First-principles data

Formula	Space group	System	Functional	Remark	Result
MgCd2Cl6	C2/m, #12	atomically thin sheet, thickness 1 layer	HSEsol	-	calculated Eg 5.5 eV
MgCd6ZnSe8	I-4m2, #119	Sb-for-Se substitution (Sb_Se) (next to 3 Cd and 1 Mg), 1 out of 16	SevenNet-l3i5 (machine-learned potential)	doubtful	substitution energy 1.9 eV
BaPdS2 (110)	Cmcm, #63	17.0 Å thick	PBEsol	-	electron affinity (EA) 3.0 eV
MgLaNO (100)	Pca2_1, #29	8.5 Å thick	HSE06	-	calculated Eg^dir 2.598 eV
MgMnBi2S4Br2 (110)	C2/m, #12	11.1 Å thick	r²SCAN+rVV10	not the ground state	largest local magnetic moment (spin contribution) 4.500 Bohr magnetons
Zr3Zn4Se	I4/mcm	Mg substituting for Zn, 1 in 16	HSE06	-	electronic density of states near the Fermi level (within about 0.4 eV) 0.415 states/eV per atom
potassium hydrosulfide	Pmc2_1, #26	P-for-S substitution (P_S) (site 2 of 2), 1 out of 8	LDA	-	calculated largest energy gap near the Fermi level 1.659 eV; calculated occupied-unoccupied gap 0.049 eV
Sc4GaTe2Se	P2/m, #10	neutral Te self-interstitial (Te_i), 32-atom supercell	vdW-DF-C09	doubtful: a label or description may not fit the structure that was computed	electronic density of states near the Fermi level (within about 0.4 eV) 0.491 states/eV per atom
Fe2Co2PtNi	P-3m1, #164	-	HISS	-	total magnetic moment per atom 1.8 μ_B/atom
AgBSe2	-	neutral Se-site vacancy (V_Se) (4-fold site) in a sheet, 32-atom supercell	HSE06	-	calculated largest energy gap near the Fermi level 1.819 eV; calculated occupied-unoccupied gap 1.819 eV
Hf2Ni3CuAl2	P3m1, #156	-	WC	-	electronic density of states near the Fermi level (within about 0.4 eV) 0.523 states/eV per atom
potassium manganese chloride	P2_1/m, #11	-	PBEsol+DMFT	not the ground state	largest long-lived d-shell local moment in the paramagnetic state 4.863 Bohr magnetons; highest instantaneous on-site magnetic moment of the d electrons 4.876 Bohr magnetons
Ni3Cu2Al	P-3m1	(0001) surface, 6.2 Å film	PBEsol	-	E_surf 2.2 J/m^2
Mg5ZnGa2	P63/mmc	Li substituting for Mg (4-fold site), 1 in 30	r²SCAN+SOC	-	electronic density of states near the Fermi level (within about 0.4 eV) 0.249 states/eV per atom
Lu4Co2Sn5	C2/m, #12	-	PET-OMat-S (machine-learned potential)	-	atomic volume 23 A^3/atom
ordered AlSb0.75P0.25	P-43m, #215	-	r²SCAN+D4	doubtful	mean electronic dielectric constant ε∞ 9.635; directionally averaged long-wavelength refractive index 3.104
V3Ru2 (110)	P4/mmm, #123	8.4 Å thick	vdW-DF3-opt1	-	E_vac − EF 4.9 eV
Rb2K2CdP2	R-3m, #166	-	PBEsol	-	C13 6.70 GPa; C33 39.59 GPa; C44 5.63 GPa; ν_VRH 0.288; longitudinal wave velocity of the polycrystalline aggregate 3.143 km s⁻¹; transverse wave speed cT in a polycrystalline solid 1.714 km s⁻¹
Cs2K2ZnBiSb	R3m	-	TPSSh	-	mixing energy relative to Cs2K2ZnSb2 and Cs2K2ZnBi2 in the R-3m structure 0.823 meV atom⁻¹
BaZn2InSn (100)	P4/nmm, #129	4.6 Å thick	HISS	doubtful: it includes the strain energy of another functional's geometry	E_surf 0.7 J/m^2
ScAgP2Se6	P-31c, #163	atomically thin sheet, 4 monolayers	HISS	doubtful: the cell may not be fully relaxed	calculated Eg^dir 3.022 eV
TiCo2Si	-	film, in (110) orientation,, about 8 Å thick, with nickel in place of the outermost cobalt	r2SCAN	-	E_vac − EF 4.4 eV
NbTi2C3 (11-20)	P-3m1, #164	9.2 Å thick	r2SCAN	-	mean NN distance 2.099 Å; film thickness (nucleus to nucleus) 7.752 Å; closest atom–atom distance 2.019 Å
ordered K0.4Li0.6Br (010)	C2/m, #12	6.3 Å thick	HISS	-	electron affinity (EA) 1.6 eV